Compound; Space group; Case; Theory; Remark; Result
BN; F-43m; B vacancy defect, charge 0, spin 3/2, about Td symmetry, nucleus: B with 4 N at 1.52 to 1.58 Å, 1.52 Å from the atom with the most spin, mean of 12 alike; r2SCAN on HSE06 geometries; the sign means little, as η is near 1; quadrupole coupling eQVzz/h of ¹¹B -0.35 MHz
quartz (SiO2); P3221; B at the Si position neighboring As at the Si position, charge +1, spin 1/2, about C1 symmetry, nucleus: B with 4 O at 1.38 to 1.51 Å, part of the defect, 1.49 Å from the atom with the most spin; r2SCAN on HSE06 geometries; HSE06, which gave the structure, may spread the hole too far; "quadrupole coupling eQVzz/h of ¹¹B -1.17 MHz; net spin on the atom (in its Voronoi cell) -0.017 electrons"